First-principles data

Al4ScTa2 [I4/mmm, no. 139] was studied in DFT-HSE06 (remark: without LO-TO splitting), where its highest Γ-point phonon frequency equals 422 cm^-1.
Within PET-OMAD-S+D3(BJ) (machine-learned potential), AsIn3PSb [P3m1, no. 156] (remark: without LO-TO splitting) is found to have a highest Γ-point phonon frequency of 320 cm^-1.